First-principles data

film of orthorhombic NiGe(101) on monoclinic AlNbO₄(110) by r2SCAN+rVV10 (remark: this method failed a lab check: work of separation) => ideal work of separation 1.26 J m⁻²
film of trigonal BaMg₂P₂(0001) on tetragonal PbTiO₃(100) by r2SCAN+rVV10 => ideal work of separation 1.59 J m⁻², shortest nearest-neighbor distance across the interface 2.05 angstrom, interface dipole barrier -0.26 eV